DFT results

## gallium nitride (GaN), V(N)-Fe(Ga) complex, charge +1, spin 5/2, about Cs symmetry, nucleus: Ga with 3 N at 1.92 Å, 3.23 Å from the atom with the most spin
PBEsol on HSE06 geometries results
remark: the isotropic part lacks core polarization
A_iso(⁶⁹Ga): 13.8 MHz
⁶⁹Ga anisotropic hyperfine parameter b (A∥ = a + 2b): 2.08 MHz

## reaction BiOF⁺(g) → BiO⁺(g) + F(g)
ωB97M-V//ωB97X-D3(BJ) results
remark: not checked against measurements
energy of dissociation at 0 K: 2.31 eV